We ran LAK on r2SCAN geometries on InAs (F-43m) with Sn on 3.12% of the In sites (5.6×10²⁰ cm⁻³) (periodic array of neutral dopants, at the undoped r2SCAN+rVV10 lattice, no spin-orbit coupling) (remark: the same calculation in HSE06 missed its lab check) and found that its computed energy gap change due to doping, between the band edges of host character is -0.062 eV.
We ran LAK on r2SCAN geometries on Fd-3m Ge_(1−x)N_x with x = 0.463% (2.0×10²⁰ substitutional N atoms per cm³) (periodic array of neutral dopants, at the undoped r2SCAN lattice, no spin-orbit coupling, conduction band edge taken at L) (remark: not checked against measurements) and found that its computed energy gap change due to doping, between the band edges of host character is 0.044 eV.
When GaN:Mg (P63mc, [Mg] = 1.2×10²¹ cm⁻³, 2.78% of Ga sites) (periodic array of neutral dopants, at the undoped r2SCAN lattice, no spin-orbit coupling) is calculated with r²SCAN (remark: the same calculation in HSE06 missed its lab check), the computed energy gap change due to doping, between the band edges of host character is 0.034 eV.
When Fd-3m Si_(1−x)Al_x with x = 1.56% (7.7×10²⁰ substitutional Al atoms per cm³) (periodic array of neutral dopants, at the undoped r2SCAN lattice, no spin-orbit coupling) is calculated with LAK on r2SCAN geometries (remark: the same calculation in HSE06 missed its lab check), the computed energy gap change due to doping, between the band edges of host character is -0.076 eV.